Simulation summary

Task: estimate the r²SCAN result for orthorhombic Cs2KAm2Si4O14 [Cmmm].
Answer: average Bader charge of Cs 0.90 e, average Bader charge of K 0.85 e, average Bader charge of Am 2.53 e, average Bader charge of Si 3.33 e and average Bader charge of O -1.50 e

Task: estimate the r2SCAN+U result for monoclinic CdCo3P8O24 [C2].
Answer: average Bader charge of Cd 1.50 e, average Bader charge of Co 1.53 e, average Bader charge of P 3.89 e and average Bader charge of O -1.55 e

Task: estimate the r2SCAN+rVV10 result for triclinic C8H8AgF3N4O3S [P-1].
Answer: average Bader charge of F -0.68 e

Q: What does r²SCAN give for orthorhombic Sc2Ni3Si2 [Pbam]?
A: The average Bader charge of Sc is 1.57 e, the average Bader charge of Ni is -0.81 e and the average Bader charge of Si is -0.35 e.

Q: What does r²SCAN give for tetragonal La5Tl3 [I4/mcm]?
A: The average Bader charge of La is 1.08 e and the average Bader charge of Tl is -1.80 e.

Q: What does r²SCAN give for Pd2GaAl [P21]?
A: The average Bader charge of Pd is -1.16 e, the average Bader charge of Ga is 0.50 e and the average Bader charge of Al is 1.83 e.

Task: estimate the r2SCAN+rVV10 result for monoclinic BaLa2Ge2S8 [Cc].
Answer: average Bader charge of Ba 1.54 e, average Bader charge of La 1.98 e, average Bader charge of Ge 1.40 e and average Bader charge of S -1.04 e

Task: estimate the r²SCAN result for rhombohedral Hf2MoFe3 [R-3m].
Answer: average Bader charge of Hf 1.29 e, average Bader charge of Mo -0.79 e and average Bader charge of Fe -0.60 e

Task: estimate the r²SCAN result for orthorhombic SrAg5Zn2 [Immm].
Answer: average Bader charge of Sr 1.41 e, average Bader charge of Ag -0.29 e and average Bader charge of Zn 0.03 e

Q: What does r2SCAN+rVV10 give for C15H15N5O3Zn [P-1]?
A: The average Bader charge of Zn is 1.32 e, the average Bader charge of C is 0.47 e, the average Bader charge of O is -1.28 e, the average Bader charge of N is -1.34 e and the average Bader charge of H is 0.15 e.

Task: estimate the r²SCAN result for cubic CuCo4S8 [F-43m].
Answer: average Bader charge of Cu 0.62 e, average Bader charge of Co 0.77 e and average Bader charge of S -0.46 e

Task: estimate the r2SCAN+rVV10 result for C11H14O5 [P21].
Answer: average Bader charge of C 0.35 e, average Bader charge of H 0.14 e and average Bader charge of O -1.18 e

Q: What does r²SCAN give for K2IrH2F8 [P21/c]?
A: The average Bader charge of K is 0.92 e, the average Bader charge of Ir is 2.15 e, the average Bader charge of H is 0.75 e and the average Bader charge of F is -0.69 e.

Q: What does r2SCAN+rVV10 give for trigonal Cs3KNa2Bi2 [P3m1]?
A: The average Bader charge of Cs is 0.60 e, the average Bader charge of K is 0.72 e, the average Bader charge of Na is 0.74 e and the average Bader charge of Bi is -2.01 e.

Q: What does r2SCAN+rVV10 give for C14H15NO3S [P21]?
A: The average Bader charge of C is 0.06 e, the average Bader charge of H is 0.09 e, the average Bader charge of O is -1.32 e, the average Bader charge of N is -1.42 e and the average Bader charge of S is 3.16 e.

Task: estimate the r²SCAN result for Ti4In2BN [P-3m1].
Answer: average Bader charge of Ti 1.40 e, average Bader charge of In -0.83 e, average Bader charge of B -1.97 e and average Bader charge of N -1.98 e

Task: estimate the r²SCAN result for Ca4Nb2O9 [P-1].
Answer: average Bader charge of Ca 1.59 e, average Bader charge of Nb 2.82 e and average Bader charge of O -1.34 e

Q: What does r2SCAN+U give for cubic Gd2V2O7 [Fd-3m]?
A: The average Bader charge of Gd is 2.17 e, the average Bader charge of V is 2.25 e and the average Bader charge of O is -1.26 e.

Q: What does r2SCAN+rVV10 give for cubic Bi2ZnS4 [Fd-3m]?
A: The average Bader charge of Bi is 1.39 e, the average Bader charge of Zn is 1.01 e and the average Bader charge of S is -0.94 e.

Task: estimate the r2SCAN+rVV10 result for rhombohedral BiGaO3 [R-3].
Answer: average Bader charge of Bi 1.79 e, average Bader charge of Ga 2.03 e and average Bader charge of O -1.27 e

Q: What does r2SCAN+rVV10 give for monoclinic CsCuHgCl4 [P21/m]?
A: The average Bader charge of Cs is 0.87 e, the average Bader charge of Cu is 0.73 e, the average Bader charge of Hg is 0.79 e and the average Bader charge of Cl is -0.60 e.

Task: estimate the r²SCAN result for monoclinic MnCu4Zn [C2/m].
Answer: average Bader charge of Mn 0.63 e, average Bader charge of Cu -0.19 e and average Bader charge of Zn 0.14 e

Q: What does r²SCAN give for Ir2AgZn3 [Cmmm]?
A: The average Bader charge of Ir is -0.77 e, the average Bader charge of Ag is -0.08 e and the average Bader charge of Zn is 0.54 e.

Q: What does r²SCAN give for Ti5CSb3 [P63/mcm]?
A: The average Bader charge of Ti is 1.25 e, the average Bader charge of C is -1.91 e and the average Bader charge of Sb is -1.44 e.